Calculated properties

## Tl2BaSnTe4 (I-42m)
r2SCAN+rVV10 results
bulk modulus B: 25 GPa

## VSiO4 (I41/amd)
r2SCAN results
bulk modulus B: 225 GPa

## BaSrTc2O6 (P4/mmm)
r2SCAN results
bulk modulus B: 186 GPa

## La4AsTe3 (P63/mmc)
r2SCAN results
bulk modulus B: 60 GPa

## KLi4Eu2Sb4 (Immm)
r2SCAN results
bulk modulus B: 30 GPa

## barium hexafluorosilicate (BaSiF6) (R-3m)
r2SCAN results
bulk modulus B: 62 GPa

## CsTiTaO5 (C2/m)
r2SCAN results
bulk modulus B: 78 GPa

## Ce3AcTe2F8 (P3m1)
r2SCAN+U results
bulk modulus B: 90 GPa

## YbFeB4 (Cmmm)
r2SCAN results
bulk modulus B: 192 GPa

## CaCrF6 (R-3)
r2SCAN+U results
bulk modulus B: 13 GPa

## Lu4IrAu3 (Pmm2), spin polarisation off
r2SCAN results
bulk modulus B: 105 GPa

## WMoReB6 (P3m1)
r2SCAN results
bulk modulus B: 332 GPa

## lithium aluminum nitride (Li3AlN2) (Pn-3m)
r2SCAN results
bulk modulus B: 133 GPa

## lanthanum metaborate (LaB3O6) (P21)
r2SCAN results
bulk modulus B: 162 GPa

## GdZr2Ir3Sb3 (Imm2)
r2SCAN results
bulk modulus B: 141 GPa

## V2CH (Pbcn)
r2SCAN results
bulk modulus B: 270 GPa

## Cd3(AsO4)2 (P-1)
r2SCAN results
bulk modulus B: 50 GPa

## LaLuF6 (Pmn21)
r2SCAN results
bulk modulus B: 102 GPa

## Rb2AgVS4 (Fddd)
r2SCAN+rVV10 results
bulk modulus B: 22 GPa

## Li2TaNbO4 (P-6m2)
r2SCAN results
bulk modulus B: 171 GPa

## RbLiCrO4 (P31c)
r2SCAN+rVV10 results
bulk modulus B: 36 GPa

## Rb2U3O9 (Pmmm)
r2SCAN results
bulk modulus B: 123 GPa

## FeNiGe (Pnma)
r2SCAN results
bulk modulus B: 158 GPa

## Cu3ZnSb2 (P-4m2)
r2SCAN results
bulk modulus B: 92 GPa

## Heusler YCu2In
PBE results
bulk modulus B: 85 GPa

## Ti2VB6 (R-3m)
r2SCAN results
bulk modulus B: 271 GPa

## CrSiP2N6 (C2/c)
r2SCAN results
bulk modulus B: 262 GPa

## YNiSi2 (Cmcm)
r2SCAN results
bulk modulus B: 125 GPa

## CeCo3B2 (P6/mmm)
r2SCAN results
bulk modulus B: 203 GPa

## GdHg2 (P6/mmm)
r2SCAN results
bulk modulus B: 69 GPa

## KZn2As2 (P-3m1)
r2SCAN results
bulk modulus B: 41 GPa

## LaAuAl3 (I4mm)
r2SCAN results
bulk modulus B: 92 GPa